DFT results

amorphous SiO2 with 4.1 OH groups/nm², C atom (in a molecule with no bond to the surface; bonded to H, O and C) of intact adsorbed benzaldehyde, surface coverage 0.69 nm⁻² by HSE06 ΔSCF on r2SCAN+rVV10 geometries (remark: not checked against measurements; one small patch, and a learned potential made the glass; the surface is metastable, as it has a lower form; at best metastable, as a reacted form is lower) → core-level C 1s binding-energy shift (relative to C bonded to H, O and C in gaseous benzaldehyde) 0.20 eV
clean Ir(111) surface, C atom (in C2H6B; bonded to 3 H and B) of reacted BMe3 (split into C2H6B (on Ir) and CH3 (on Ir)), surface coverage 0.98 nm⁻² by RPBE ΔSCF on r2SCAN+rVV10 geometries (remark: not checked against measurements; other products may be lower) → core-level C 1s binding-energy shift (relative to C bonded to 3 H and B in gaseous BMe3, after adding the adsorbate-free surface's work function) -1.53 eV
bare amorphous InGaZnO4, C atom (in C6H18N3Ti; bonded to 3 H and N; one of 6 alike) of reacted Ti(NMe2)4 (split into C6H18N3Ti (on O and Zn) and C2H6N (on Ga)), coverage 0.86 per nm² by HSE06 ΔSCF on r2SCAN+rVV10 geometries (remark: not checked against measurements; one small patch, and a learned potential made the glass; other products may be lower) → core-level C 1s binding-energy shift (relative to C bonded to 3 H and N in gaseous Ti(NMe2)4) 1.02 eV
clean α-Al2O3(0001), C atom (in C4H10AlO; bonded to 3 H and C; one of 2 alike) of reacted AlMe2(OiPr) (split into C4H10AlO (on Al and O) and CH3 (on Al)), surface coverage 0.73 nm⁻² by HSE06 ΔSCF on r2SCAN+rVV10 geometries (remark: not checked against measurements; other products may be lower) → core-level C 1s binding-energy shift (relative to C bonded to 3 H and C in gaseous AlMe2(OiPr)) -0.20 eV
Ru(0001), with a quarter layer of O in hcp hollows (2×2), C atom (bonded to 3 H and Si; one of 3 alike) of intact adsorbed SiHMe3, coverage 0.99 per nm² by PBEsol ΔSCF on r2SCAN+rVV10 geometries (remark: not checked against measurements; at best metastable, as a reacted form is lower) → core-level C 1s binding-energy shift (relative to C bonded to 3 H and Si in gaseous SiHMe3, after adding the adsorbate-free surface's work function) -0.59 eV
hydroxylated monoclinic HfO2(-111) surface (2.3 terminal OH/nm², 2.3 bridging OH/nm²), C atom (bonded to H and 2 C; one of 4 alike) of intact adsorbed benzotriazole, surface coverage 0.76 nm⁻² by r2SCAN ΔSCF on r2SCAN+rVV10 geometries (remark: not checked against measurements) → core-level C 1s binding-energy shift (relative to C bonded to H and 2 C in gaseous benzotriazole, 1.38 and 1.40 Å from its heavy neighbours) -0.19 eV, initial-state part of the C 1s shift (relative to C bonded to H and 2 C in gaseous benzotriazole, 1.38 and 1.40 Å from its heavy neighbours) 0.70 eV, final-state (screening) part of the C 1s shift (relative to C bonded to H and 2 C in gaseous benzotriazole, 1.38 and 1.40 Å from its heavy neighbours) -0.89 eV
bare RuAl(110), C atom (bonded to 3 H and C) of intact adsorbed acetic acid, coverage 1.00 per nm² by PBEsol ΔSCF on r2SCAN+rVV10 geometries (remark: not checked against measurements) → core-level C 1s binding-energy shift (relative to C bonded to 3 H and C in gaseous AcOH, after adding the adsorbate-free surface's work function) -1.70 eV
bare Si(100), with buckled dimers (p(2×2)), C atom (bonded to 2 C and O) of intact adsorbed acetylacetone (enol), coverage 0.85 per nm² by PBEsol ΔSCF on r2SCAN+rVV10 geometries (remark: not checked against measurements; at best metastable, as a reacted form is lower; less sure, as electrons probably drifted into a level that the hole pulls down) → core-level C 1s binding-energy shift (relative to C bonded to O and 2 C in gaseous Hacac, 1.25, 1.43 and 1.50 Å from its heavy neighbours) -1.81 eV
clean Mo(110) surface, C atom (in C2H4; bonded to 2 H and C, and to 2 Mo of the surface) of the adsorbed product of the step Et* → CH2=CH2* + H* (earlier: Et is adsorbed alone), surface coverage 0.89 nm⁻² by RPBE ΔSCF on r2SCAN+rVV10 geometries (remark: not checked against measurements; the product may have lower forms) → core-level C 1s binding-energy shift (relative to C bonded to 3 H and C in gaseous C2H6, after adding the adsorbate-free surface's work function) -2.23 eV
bare Co(0001), C atom (in C10H8Co; bonded to H, 2 C and Co; one of 8 alike) of reacted CoCp2 (split into C10H8Co (on Co) and 2 × H (on Co)), coverage 1.19 per nm² by r2SCAN ΔSCF on r2SCAN+rVV10 geometries (remark: not checked against measurements; other products may be lower) → core-level C 1s binding-energy shift (relative to C bonded to 4 H in gaseous CH4, after adding the adsorbate-free surface's work function) -1.26 eV, initial-state part of the C 1s shift (relative to C bonded to 4 H in gaseous CH4, after adding the adsorbate-free surface's work function) 2.85 eV, final-state (screening) part of the C 1s shift (relative to C bonded to 4 H in gaseous CH4, after adding the adsorbate-free surface's work function) -4.11 eV
4H-SiC, As_Si–V_C, 4H polytype, charge -1, on the C site with 4 Si at 1.89 Å and the Si site with 4 C at 1.89 to 1.90 Å, atom: C with 3 Si at 1.87 to 1.89 Å and 1 As at 1.99 Å, 2.0 Å from the defect by r2SCAN ΔSCF (remark: such values missed their lab check) → core-level C 1s binding-energy shift (relative to the same site in the perfect crystal) -0.02 eV, core-level C 1s binding-energy shift (relative to the mean over C's sites in the perfect crystal) 0.01 eV, initial-state part of the C 1s shift (relative to the same site in the perfect crystal) 0.23 eV, final-state (screening) part of the C 1s shift (relative to the same site in the perfect crystal) -0.25 eV
hydroxylated bixbyite Y2O3(111), with 3.1 bridging OH per nm², C atom (in C6H6N; bonded to N and 2 C, and to Y of the surface) of the adsorbed product of the step OH* + aniline → NHPh* + H2O, coverage 0.52 per nm² by r2SCAN ΔSCF on r2SCAN+rVV10 geometries (remark: not checked against measurements; the product may have lower forms) → core-level C 1s binding-energy shift (relative to C bonded to N and 2 C in gaseous aniline) -1.43 eV, initial-state part of the C 1s shift (relative to C bonded to N and 2 C in gaseous aniline) -0.21 eV, final-state (screening) part of the C 1s shift (relative to C bonded to N and 2 C in gaseous aniline) -1.22 eV